First-principles data

crystal & case & functional & remark & chain tilt with respect to the substrate normal [deg] \\
\hline
bare Al(111) & ordered monolayer of the phosphonic acid C11H25O3P (R-PO(OH)2 → RPO3H* + ½ H2, R = undecyl), 4.84 molecules per nm², 1 per cell & rev-vdW-DF2 & this kind of calculation missed its lab check; such tilts were far too large & 35 \\